DFT results

Cc Cu2GeS3(010) on Fd-3m Si(100), fit 2 was studied in r2SCAN+rVV10 with HSE06 band edges, where its barrier height for holes going from Cu2GeS3 to Si equals -0.0312 eV and its barrier height for electrons going from Si to Cu2GeS3 equals 0.0831 eV.

a cubic Y2Ti2O7 (100)/monoclinic TaON (100) heterostructure was studied in r2SCAN+rVV10 with HSE06 band edges, where its barrier height for holes going from Y2Ti2O7 to TaON equals -0.0120 eV and its barrier height for electrons going from TaON to Y2Ti2O7 equals 1.41 eV.

Within r2SCAN+rVV10 with HSE06 band edges, a trigonal MgI2 (0001)/trigonal CaMg2As2 (0001) heterostructure is found to have a barrier height for holes going from MgI2 to CaMg2As2 of -3.58 eV and a barrier height for electrons going from CaMg2As2 to MgI2 of -1.28 eV.

Within r2SCAN+rVV10 with HSE06 band edges, F-43m GaSb(110) on P63/mmc BN(0001) is found to have a barrier height for holes going from GaSb to BN of 2.19 eV and a barrier height for electrons going from BN to GaSb of -2.72 eV.

Within r2SCAN+rVV10 with HSE06 band edges, P4/nmm LaCuOS(001) on F-43m ZnTe(100) is found to have a barrier height for holes going from LaCuOS to ZnTe of 0.0229 eV and a barrier height for electrons going from ZnTe to LaCuOS of 0.846 eV.

a tetragonal Th2N2Te (102)/cubic GaAs (100) heterostructure, lattice match 4 was studied in r2SCAN+rVV10 with HSE06 band edges, where its barrier height for holes going from Th2N2Te to GaAs equals -0.512 eV and its barrier height for electrons going from GaAs to Th2N2Te equals 0.228 eV.

a cubic Mg3NF3 (100)/tetragonal LaOF (001) heterostructure was studied in r2SCAN+rVV10 with HSE06 band edges, where its barrier height for holes going from Mg3NF3 to LaOF equals 0.419 eV and its barrier height for electrons going from LaOF to Mg3NF3 equals -0.492 eV.

Pm-3m KTaO3(110) on I-42d CuInS2(110) was studied in r2SCAN+rVV10 with HSE06 band edges, where its barrier height for holes going from KTaO3 to CuInS2 equals -2.69 eV and its barrier height for electrons going from CuInS2 to KTaO3 equals -0.453 eV.

Within r2SCAN+rVV10 with HSE06 band edges, a trigonal BaMg2Bi2 (0001)/half-Heusler NbFeSb (110) heterostructure is found to have a barrier height for holes going from BaMg2Bi2 to NbFeSb of 0.537 eV and a barrier height for electrons going from NbFeSb to BaMg2Bi2 of -0.149 eV.

a trigonal La2O3 (0001)/rhombohedral KSmS2 (0001) heterostructure was studied in r2SCAN+rVV10 with HSE06 band edges (remark: 4f levels left out), where its barrier height for holes going from La2O3 to KSmS2 equals -1.91 eV and its barrier height for electrons going from KSmS2 to La2O3 equals 0.274 eV.

Immm CsO(011) on Pm-3m SrTiO3(110) was studied in r2SCAN+rVV10 with HSE06 band edges, where its barrier height for holes going from CsO to SrTiO3 equals 2.51 eV and its barrier height for electrons going from SrTiO3 to CsO equals 2.41 eV.

Within r2SCAN+rVV10 with HSE06 band edges, a rhombohedral Al2O3 (01-12)/cubic BaTe (100) heterostructure is found to have a barrier height for holes going from Al2O3 to BaTe of -3.22 eV and a barrier height for electrons going from BaTe to Al2O3 of 2.93 eV.

a half-Heusler YPtSb (110)/rhombohedral Ca2PI (10-14) heterostructure was studied in r2SCAN+rVV10 with HSE06 band edges, where its barrier height for holes going from YPtSb to Ca2PI equals 1.73 eV and its barrier height for electrons going from Ca2PI to YPtSb equals 0.0439 eV.

Within r2SCAN+rVV10 with HSE06 band edges, a monoclinic Al2O3 (100)/orthorhombic CoAsS (100) heterostructure, lattice match 2 is found to have a barrier height for holes going from Al2O3 to CoAsS of -1.80 eV and a barrier height for electrons going from CoAsS to Al2O3 of 3.05 eV.

I-42d MgGeP2(110) on P-4m2 HgCdTe2(001) [zincblende (100)] was studied in r2SCAN+rVV10 with HSE06 band edges, where its barrier height for holes going from MgGeP2 to HgCdTe2 equals -0.517 eV and its barrier height for electrons going from HgCdTe2 to MgGeP2 equals 1.14 eV.

a tetragonal LaCuOSe (102)/cubic GaAs (100) heterostructure, lattice match 2 was studied in r2SCAN+rVV10 with HSE06 band edges, where its barrier height for holes going from LaCuOSe to GaAs equals -0.656 eV and its barrier height for electrons going from GaAs to LaCuOSe equals 0.662 eV.